First-principles data

crystal, space group, case, functional, remark, result
amorphous 5:1:6 indium-gallium-zinc oxide, -, "O vacancy (charge +1; the missing O was bonded to 2 In, 1 Ga and 1 Zn; nearest metals Ga at 1.8 Å, In at 2.0 Å, Zn at 2.4 Å, In at 2.7 Å and In at 3.6 Å)", HSE06 on r2SCAN geometries, not checked against measurements; a learned potential made the glass; this form is never the stable one in HSE06, "standard deviation of the full EPR spectrum due to In, Ga and H hyperfine splittings 90.5 mT; root-mean-square width of the entire electron spin resonance spectrum arising from indium, gallium and hydrogen hyperfine interactions (neglecting the nucleus that broadens it most) 48.0 mT; spin delocalization (participation ratio, fraction of the ~160-atom cell) 0.051"
amorphous In-Zn oxide (In:Zn = 1:2), -, "interstitial H (charge 0; as H on metal; nearest metals Zn at 1.7 Å, In at 2.2 Å, Zn at 2.3 Å, Zn at 2.7 Å and In at 3.2 Å)", LAK on r2SCAN geometries, not checked against measurements; a learned potential made the glass; the structure isn't a minimum in HSE06; this form is never the stable one in HSE06, "standard deviation of the full EPR spectrum due to In, Ga and H hyperfine splittings 20.3 mT; root-mean-square width of the entire electron spin resonance spectrum arising from indium, gallium and hydrogen hyperfine interactions (neglecting the nucleus that broadens it most) 15.0 mT; spin delocalization (participation ratio, fraction of the ~160-atom cell) 0.061"
CH2NH on Si-terminated TiSi(210) (b < c < a setting), -, -, RPBE//rev-vdW-DF2, the same calculation in rev-vdW-DF2 missed its lab check on binding energies, free energy of adsorption with harmonic vibrational contributions at 200 °C and 10 Pa 0.57 eV; free energy of adsorption with harmonic vibrational contributions at 300 °C and 10 Pa 0.85 eV; free energy of adsorption with harmonic vibrational contributions at 400 °C and 10 Pa 1.12 eV
gas-phase reaction BH2(NEt2) → BH(NEt2) + H, -, -, ωB97M-V//PBE0-D3(BJ), not checked against measurements, "bond strength as the dissociation enthalpy at T = 298 K 449.7 kJ mol⁻¹; Δ_rG (298 K, 1 bar) 412 kJ mol⁻¹; Δ_rG (500 K, 1 bar) 386 kJ mol⁻¹; Δ_rG (700 K, 1 bar) 359 kJ mol⁻¹"
SiBr2I adsorbed on Si-terminated Mo5Si3(110), -, -, rev-vdW-DF2, -, Bader net charge Q_ads -0.62 e; ΔΦ_ads at an area of 1.01 nm² per adsorbate -0.13 eV; highest unscaled harmonic adsorbate frequency ω_max 276 1/cm
near-interface oxygen vacancy in a-SiO2/a-InGaZnO4, -, "1.6 Å into the amorphous SiO2 from interface 1, total charge +2, reaction: H in the O vacancy + H on a nearby anion → the vacancy + H2", HISS + transition-state theory with a kT/h prefactor, "one path at one site in one model; an end point may not be fully relaxed; may include a change elsewhere in the stack; more than one step, with one saddle converged; not checked against measurements", "log10 of the backward rate constant in s⁻¹, including ZPE correction, at 125 °C 8.9; log10 of the backward rate constant in s⁻¹, including ZPE correction, at 400 °C 10.8"
bare monoclinic HfO2(-111), -, "one impact of a neutral 25 eV Cl atom, incident along the normal, aimed at a point 0.1 Å from the highest Hf atom, on a line that passes 1.69 Å from O at the top and 0.10 Å from Hf 0.9 Å below the top, slab at 0 K, depths below the host's highest atom, negative above it", r2SCAN molecular dynamics, "one trajectory, not a mean", depth of the incident particle at 0.8 fs -3.51 angstrom; depth of the incident particle at 6.2 fs -2.88 angstrom; depth of the incident particle at 11.5 fs -2.25 angstrom; depth of the incident particle at 16.8 fs -1.62 angstrom; depth of the incident particle at 22.3 fs -0.99 angstrom; depth of the incident particle at 28.5 fs -0.56 angstrom
W on Hf's site in free-standing monolayer 1T-HfSe2, -, -, r2SCAN+rVV10, such values missed their lab check, (0/-) acceptor level above the valence band 0.46 eV; (0/-) acceptor level below the conduction band 0.50 eV; ε(0/-1) vs. vacuum -5.44 eV
ZrSi2, Cmcm, "[100](010) slip, between atomic planes 1.54 Å apart, axes c < a < b", RPBE on r2SCAN geometries, not checked against measurements, "unstable stacking-fault energy, relaxed only along the normal 2026 mJ/m²"
isolated Nb⁰–Tl⁰ atom pair, -, "lowest electronic state found, spin-unrestricted", scalar-relativistic PBE0, unlike r2SCAN's, N↑ − N↓ at 0.45 Å separation 4
bixbyite In2O3, Ia-3, "Pd on In's site, in its lowest form at each charge", DD-r2SCAN, the supercell may bias an open shell's anisotropy; not checked against measurements, lowest principal elastic dipole moment at charge 0 (positive sign: defect expands the lattice) -7.0 eV; intermediate eigenvalue of the elastic dipole tensor in charge state 0 (positive for lattice expansion) -3.8 eV; maximum eigenvalue of the elastic dipole tensor P_ij for q = 0 (positive = expansive) -1.3 eV
CoSi2, Fm-3m, off-center Zr on Co's site, r²SCAN, not checked against measurements, "relative formation energy of Zr (most stable site = 0) under extreme Co-rich conditions, at which a native defect forms at no energy cost 1.79 eV; relative formation energy of Zr (most stable site = 0) under extreme Si-rich conditions, at which a native defect forms at no energy cost 0.65 eV; formation energy relative to the most stable Zr site, at the midpoint of the chemical potential range 1.12 eV"
"GaP(001)-(2×2), H-covered", -, "reaction Ga(CH3)3(g) + H* → Ga(CH3)2* + CH4(g) (exchange with a surface group; the molecule's C atom bonds to the surface group's H atom, and the rest of the molecule stays on the surface) at a surface P atom, one H on each dimer, 1.18 nm² cell", HSE06-D3(BJ)//r2SCAN+rVV10, not checked against measurements, "E_ads before reaction (negative = bound) -1.06 eV; energy change on going from the separated reactants to the separated products -0.92 eV; energy of the adsorbed products relative to the separated reactants, before desorption -1.12 eV; E_des (product) 0.20 eV"
tetragonal P42/nmc Hf0.5Zr0.5O2 with Ga substituting 18.8% of the cation sites and charge-compensating vacancies on 4.69% of the O sites, -, "stress-free, one quasi-random Hf13Zr13Ga6O61 cell", HSE06 on r2SCAN+rVV10 geometries, "the same calculation in r2SCAN+rVV10 missed its lab check; the tetragonal cell is distorted, and is tetragonal only on average", relative energy (polar Pca2_1 phase = 0) -59.7 meV per formula unit
"bare Si0.75Ge0.25(001)-2×1 surface, epitaxially strained to silicon (−1.0%)", -, "reaction C (adatom) + Si (top layer) → C (top layer) + Si (adatom) (an adatom's exchange into the top layer), 2.36 nm² cell", RPBE//r2SCAN+rVV10, not checked against measurements; one random arrangement of the alloy, "activation barrier 0.92 eV; E_a,rev 1.15 eV"
AlN, P63mc, "substitutional Fe on the Al site at the (10-10) IDB*, charge 0", r²SCAN, -, magnetic moment of the iron atom on the lattice site closest to the fault 3.88 μB; local magnetic moment on Fe in the bulk-like region away from the fault 3.89 μB
"Si(111), with one H on each top Si atom", -, "etch step (*Si)SiBr3 → *SiBr + SiBr2(g) (SiBr2 leaving), 1.15 nm² cell", rev-vdW-DF2//r2SCAN+rVV10, r2SCAN+rVV10 missed its lab check on desorption, energy change of reaction through to fully separated products 1.51 eV; reaction energy of the product desorption step 0.33 eV
borosilicate glass with four B to 15 Si (modelled as Si30B8O72), -, "reaction B-O + HF → B-F + H-O of one molecule with one B-O bond, lowest found in a search over such bonds", r2SCAN+rVV10, this method missed its lab check on reaction energies; the glass is a bond-switching model, "energy change on reaction, starting from the free gas and the gas-free glass (negative when favoured) -1.04 eV"
"polar orthorhombic (Pca21) HfO2 with Gd on 12.5% of the cation sites, Ce on 6.25% of the cation sites and compensating vacancies on 3.12% of the O sites", -, "stress-free, one quasi-random Hf26Gd4Ce2O62 cell, single domain, axis 1 the long one and 3 along the polarization as counted from fluorite", r²SCAN, not checked against measurements; the polar phase is strongly distorted, elastic stiffness coefficient c11 (Voigt notation) 346 GPa; elastic stiffness coefficient c22 (Voigt notation) 400 GPa; elastic stiffness coefficient c33 (Voigt notation) 390 GPa; elastic stiffness coefficient c23 (Voigt notation) 134 GPa; elastic stiffness coefficient c13 (Voigt notation) 109 GPa; elastic stiffness coefficient c12 (Voigt notation) 128 GPa
gaseous AsHPh⁺, -, "singlet, cation of: hydrido(phenyl)arsenic", ωB97X-D3(BJ), -, ZPE 2.715 eV
gas-phase reaction V(NtBu)(NMe2)3 → V(NtBu)(NMe2)2 + NMe2, -, -, CCSD(T)//PBE0-D3(BJ), not checked against measurements, bond strength as the dissociation enthalpy at T = 298 K 308.8 kJ mol⁻¹
InGaZnO4, P2/m, "V_Ga–Al_Ga complex, Ga and Zn ordered in rows, charge -2, spin 1/2, about Cs symmetry, nucleus: Zn with 5 O at 1.99 to 2.08 Å, 2.08 Å from the atom with the most spin, mean of 2 alike", HSE06, the isotropic part lacks core polarization, ⁶⁷Zn A-tensor principal value closest to zero -9.19 MHz; ⁶⁷Zn principal hyperfine coupling constant (intermediate in magnitude) -9.26 MHz; ⁶⁷Zn HFC tensor eigenvalue of greatest magnitude -10.6 MHz
amorphous In-Zn oxide (In:Zn = 1:5), -, "O atom (bonded to 4 Zn at 1.89 to 2.28 Å), defect-free, quenched sample 2", HSE06 on r2SCAN geometries, such values missed their lab check; a learned potential made the glass, ¹⁷O quadrupolar coupling constant C_Q -2.77 MHz
clean (110) surface of tungsten, -, "reaction HfCl4 → HfCl3* + Cl* at a full inhibitor layer of benzotriazole (bound by benzotriazole → C6H5N3*; 2.0 per nm²), 1.48 nm² cell, gas at 10 Pa", transition-state theory on optB88-vdW//r2SCAN+rVV10, not checked against measurements; with estimated vibrations, "Arrhenius activation energy of the reaction from the adsorbed state at 250 °C 0.36 eV; log10 of the first-order rate constant for reaction of the adsorbed species, in s⁻¹, at 250 °C 9.7; log10 of the reverse rate constant in s⁻¹ at 250 °C 5.5; log10 of the site-normalised forward rate (s⁻¹) at 250 °C, reverse step neglected 4.1"
N on O's site in amorphous In-Ga oxide (In:Ga = 3:1), -, "charge +1, as N bonded to an O, with O bonded to In at 2.27 Å, In at 2.35 Å, and N bonded to Ga at 1.90 Å, In at 2.17 Å, In at 2.27 Å", r²SCAN, a learned potential made the glass, O-N bond length 1.501 angstrom; largest harmonic vibrational wavenumber with only the defect atoms free to move 801 1/cm; Bader charge on that O atom -0.84 e; Bader charge on that N atom -0.90 e
amorphous InGaO_x (In/Ga = 1/1), -, "Ga atom (bonded to 4 O; 3.69 Å from the defect) at an O vacancy (charge 0; the missing O was bonded to 2 In and 1 Ga; nearest metals In at 1.6 Å, In at 1.8 Å, Ga at 2.2 Å, Ga at 3.6 Å and Ga at 3.7 Å)", HSE06 on r2SCAN geometries, such values missed their lab check; a learned potential made the glass, ⁷¹Ga C_Q 23.3 MHz
the reaction Al(CH3CH(CH2)CH3)2* + TiI4* → Al(CH3CH(CH2)CH3)2I* + TiI3* on Al-terminated γ-TiAl(110), -, -, optB88-vdW//rev-vdW-DF2, "the same calculation in rev-vdW-DF2 missed its lab check; an adsorbed state has a lower form, perhaps behind a barrier; the program warned about an electronic state; close to its periodic image, so may depend on the cell's size; a lower minimum lies just before the saddle; no saddle was found on the path; the top lies below the separated reactants or products", "forward barrier on the proposed reaction coordinate, measured from the reactants adsorbed apart from each other -1.34 eV"
Cu3Al, Pmmn, "O_i, with the a axis shorter than b", r²SCAN, not checked against measurements, "relative formation energy of O (most stable site = 0) under extreme Cu-rich conditions, at which a native defect forms at no energy cost 0.00 eV; relative formation energy of O (most stable site = 0) under extreme Al-rich conditions, at which a native defect forms at no energy cost 0.11 eV; formation energy relative to the most stable O site, at the midpoint of the chemical potential range 0.02 eV"
"Bi-doped Si3Ge (P-4m2, 1.5×10²¹ cm⁻³, 4.17% of Si sites substituted)", -, "ordered alloy, periodic array of neutral dopants, site beside 2 Si and 2 Ge, at the undoped r2SCAN lattice, site symmetry mm2", r²SCAN, "not checked against measurements; another form is close in energy, and other methods may prefer it", avg. NN bond length at the Bi atom 2.652 angstrom; d_min(Bi–NN) 2.632 angstrom; largest distance from Bi to a nearest neighbor 2.673 angstrom; Bi off-center displacement 0.01 angstrom; average distance from the original host atom to its nearest neighbors before substitution 2.379 angstrom
dipolar dissociation (DD) channel e⁻ + AlCl2(AsH3) → Cl⁻ + [AlCl(AsH3)]⁺ + e⁻ (gas phase), -, -, r2SCAN-D4//ωB97X-D3(BJ), not checked against measurements, thermochemical onset at 0 K 7.52 eV
perovskite SrTiO3 with 6 La for Sr and 6 Al for Ti in 8 formula units, -, "one quasi-random cell, stress-free, space group Ama2", DD-PBE0 on r2SCAN+rVV10 geometries, not checked against measurements, calculated band gap E_g 4.58 eV
removal of one iodine atom from an isolated RhI4 molecule to leave RhI3, -, -, CCSD(T)//ωB97X-D3(BJ), not checked against measurements; a ground state's spin is unsure, 0 K bond dissociation energy 1.33 eV